## wurtzite AlN in P6₃mc, hexagonal, complex of Ga incorporated on the Al sublattice and Zr incorporated on the Al sublattice, charge 0, spin 1/2, about Cs symmetry, nucleus: Al with 4 N at 1.85 to 1.90 Å, 3.21 Å from the atom with the most spin, mean of 2 alike
DD-PBE0 on HSE06 geometries results
remark: the isotropic part lacks core polarization
isotropic component of the aluminum-27 hyperfine interaction: 19.1 MHz
axial part b of the aluminum-27 hyperfine interaction (A∥ = A_iso + 2b): 1.38 MHz